{"compound": "ZnSc2O4 spinel", "system": "(311) slab", "method": "r2SCAN", "surface energy [J/m2]": 1.46}
{"compound": "MnFe8Rh3", "space_group": "Pmmm", "method": "r2SCAN", "bulk modulus [GPa]": 186}